At the PET-OMat-S (machine-learned potential) level, intermetallic Co6PtNi2 (P-3m1) shows a mean atomic volume of 11.6 Å^3/atom.

According to TM, barium titanium selenide (Pm-3m) has a mean atomic volume of 25.4 Å^3/atom.